Q: What does harmonic transition-state theory on RPBE//rev-vdW-DF2 give for the surface step SiI3OC(CH3)(CHC(CH3)(O))* → SiI2OC(CH3)(CHC(CH3)(O))* + I* on the Co/Si-terminated CoSi2(110) surface (remark: the saddle has no imaginary mode on a rigid slab)?
A: The log10(k_rev/s⁻¹) at 300 °C, per site at unit coverages is -3.8 and the log10 of the reactive sticking coefficient at 300 °C is -13.4.

Q: What does harmonic transition-state theory on optB88-vdW//rev-vdW-DF2 give for the reaction SiHCl3* → SiHCl2* + Cl* on Co/Si-terminated CoSi(100) precovered with 4.3 PF3 per nm² (1.17 nm² cell) (remark: the same calculation in rev-vdW-DF2 missed its lab check on clean surfaces' barriers; the saddle has no imaginary mode on a rigid slab; an earlier saddle may be higher)?
A: The log10(k_rev/s⁻¹) at 300 °C, per site at unit coverages is -3.3 and the log10 of the reactive sticking probability at 300 °C, assuming no blocking by the layer is -10.7.